Calculated properties

Formula	Space group	Case	Functional	Remark	Result
ZnRu3Hf4	P4/mmm	P = 4 GPa	DFT-r2SCAN	-	D(E) averaged from about 0.2 eV below to about 0.2 eV above EF 0.218 states/eV per atom
Cu2Co7Ni	P3m1	at 20 GPa	DFT-r2SCAN	-	D(E) averaged from about 0.2 eV below to about 0.2 eV above EF 0.587 states/eV per atom; spin polarization near the Fermi level -56.88 %; maximum local spin moment 1.726 μ_B
TiScNO2	Imma	-	DFT-PBEsol	-	volume 11 A^3/atom
MgLa2SnO6	R-3	-	DFT-HSE06	-	volume 13 A^3/atom
AgNiCo8	P3m1	-	rMS-RPBEl	-	magnetic moment per atom 1.5 μ_B/atom
Au2Mg3	R-3m	-	vdW-DF-cx	doubtful: it includes the strain energy of another functional's geometry	E_f -0.3 eV/atom
BaLa2O4	Cmcm	+0.75% uniaxial strain along [100]	DFT-r2SCAN	-	unit-cell edge length a 3.656 angstrom; lattice parameter b 12.00 angstrom; c-axis lattice parameter 11.76 angstrom; crystallographic density Dx 6.171 g/cm^3; average nearest-neighbour interatomic distance 2.443 angstrom; min. La–1NN distance 2.357 angstrom
AgScS2	P3m1	-	DFT-HSE06	-	calculated bandgap 2.6 eV